DFT results

[HSE06 with spin-orbit coupling where it matters, averaged at 300 K, over all directions] S₃Sr (Aea2): average effective mass of holes with the HSE06 hybrid functional = 0.78 m0